DFT results

We ran PBEsol on Au2Ag3 (C2/m) and found that its DOS within ~0.4 eV of E_F is 0.263 states/eV per atom.
When YZr3N4 (Pm-3m) is calculated with r2SCAN, the DOS within ~0.4 eV of E_F is 0.287 states/eV per atom.